Computed values

Formula	Symmetry	Functional	Result
K2CeSc2S6	C2/m	r²SCAN+rVV10	average K Bader charge 0.82 e; average Ce Bader charge 1.96 e; average Sc Bader charge 1.88 e; average S Bader charge -1.23 e
ZrAgGaAl	#47	DFT (r2SCAN)	average Zr Bader charge 1.27 e; average Ag Bader charge -0.90 e; average Ga Bader charge -0.63 e; average Al Bader charge 0.26 e
Rb2Li2SnO4	#12	DFT (r2SCAN)	average Rb Bader charge 0.82 e; average Li Bader charge 0.87 e; average Sn Bader charge 2.41 e; average O Bader charge -1.45 e
Sr2Mg12Au7	#174	DFT (r2SCAN)	average Sr Bader charge 1.39 e; average Mg Bader charge 1.48 e; average Au Bader charge -2.93 e
CrRu4Al3	#139	DFT (r2SCAN)	average Cr Bader charge 0.90 e; average Ru Bader charge -1.78 e; average Al Bader charge 2.07 e
Y2Rh4ZnGa3	#115	DFT (r2SCAN)	average Y Bader charge 1.83 e; average Rh Bader charge -1.09 e; average Zn Bader charge 0.16 e; average Ga Bader charge 0.18 e
Sc2Ir5GaSi2	P4/mbm	DFT (r2SCAN)	average Sc Bader charge 1.72 e; average Ir Bader charge -1.36 e; average Ga Bader charge 0.64 e; average Si Bader charge 1.36 e
tokyoite (Ba2MnV2O8(OH))	-	r²SCAN+U	average Ba Bader charge 1.66 e; average Mn Bader charge 1.89 e; average V Bader charge 2.26 e; average O Bader charge -1.15 e; average H Bader charge 0.64 e
Rb3K2InBr6	#12	r²SCAN+rVV10	average Rb Bader charge 0.83 e; average K Bader charge 0.84 e; average In Bader charge 0.71 e; average Br Bader charge -0.82 e
CuMgMn3O8	#8	r²SCAN+U	average Cu Bader charge 1.22 e; average Mg Bader charge 1.76 e; average Mn Bader charge 1.99 e; average O Bader charge -1.12 e
C7H8Cl3N4ORe	P-1	r²SCAN+rVV10	average Re Bader charge 2.22 e; average C Bader charge 0.37 e; average O Bader charge -0.75 e; average N Bader charge -0.85 e; average H Bader charge 0.14 e; average Cl Bader charge -0.61 e
Cs3Ca2HgF9	P-3m1	DFT (r2SCAN)	average Cs Bader charge 0.91 e; average Ca Bader charge 1.67 e; average Hg Bader charge 1.31 e; average F Bader charge -0.82 e
VSF3	#14	r²SCAN+U	average V Bader charge 2.06 e; average S Bader charge 0.07 e; average F Bader charge -0.71 e
Ta4SiSe8	#216	DFT (r2SCAN)	average Ta Bader charge 1.45 e; average Si Bader charge 1.51 e; average Se Bader charge -0.91 e
Mg4Rh2AgAu	#166	DFT (r2SCAN)	average Mg Bader charge 1.59 e; average Rh Bader charge -1.69 e; average Ag Bader charge -1.21 e; average Au Bader charge -1.78 e
Zr4CoNiAs2	#6	DFT (r2SCAN)	average Zr Bader charge 1.47 e; average Co Bader charge -1.40 e; average Ni Bader charge -1.39 e; average As Bader charge -1.55 e
TcRh6Sn	#123	DFT (r2SCAN)	average Tc Bader charge 0.61 e; average Rh Bader charge -0.24 e; average Sn Bader charge 0.86 e
ScNbZn4	#216	DFT (r2SCAN)	average Sc Bader charge 1.46 e; average Nb Bader charge 0.45 e; average Zn Bader charge -0.48 e
Ta2WTe6	#12	r²SCAN+rVV10	average Ta Bader charge 1.31 e; average W Bader charge 0.51 e; average Te Bader charge -0.52 e
Ba6Au5Ge	#65	DFT (r2SCAN)	average Ba Bader charge 1.24 e; average Au Bader charge -1.17 e; average Ge Bader charge -1.56 e
spinel CuCrTiS4	#74	DFT (r2SCAN)	average Cu Bader charge 0.62 e; average Cr Bader charge 1.40 e; average Ti Bader charge 1.86 e; average S Bader charge -0.97 e
CsCuHg2Cl8	#2	r²SCAN+rVV10	average Cs Bader charge 0.89 e; average Cu Bader charge 1.03 e; average Hg Bader charge 0.90 e; average Cl Bader charge -0.46 e
HgSnSe	P3m1	r²SCAN+rVV10	average Hg Bader charge -0.05 e; average Sn Bader charge 0.84 e; average Se Bader charge -0.79 e
Ca5Ni2Sb	#140	DFT (r2SCAN)	average Ca Bader charge 1.26 e; average Ni Bader charge -1.97 e; average Sb Bader charge -2.34 e
Fe6Pd12N	#166	DFT (r2SCAN)	average Fe Bader charge 0.88 e; average Pd Bader charge -0.31 e; average N Bader charge -1.59 e
RhSn4	I41/acd	DFT (r2SCAN)	average Rh Bader charge -0.95 e; average Sn Bader charge 0.24 e
La2CuAgSi2	#187	DFT (r2SCAN)	average La Bader charge 1.58 e; average Cu Bader charge -0.43 e; average Ag Bader charge -0.70 e; average Si Bader charge -1.01 e
LaCu3Si	#63	DFT (r2SCAN)	average La Bader charge 1.56 e; average Cu Bader charge -0.35 e; average Si Bader charge -0.49 e
EuGa3(BO3)4	#5	DFT (r2SCAN)	average Eu Bader charge 2.17 e; average Ga Bader charge 2.09 e; average B Bader charge 2.43 e; average O Bader charge -1.51 e
La4Pd7Au	#2	DFT (r2SCAN)	average La Bader charge 1.49 e; average Pd Bader charge -0.75 e; average Au Bader charge -0.67 e
Mg3PdGa3	#12	DFT (r2SCAN)	average Mg Bader charge 1.55 e; average Pd Bader charge -1.68 e; average Ga Bader charge -0.99 e
TiNi9Al2	#123	DFT (r2SCAN)	average Ti Bader charge 1.45 e; average Ni Bader charge -0.61 e; average Al Bader charge 2.03 e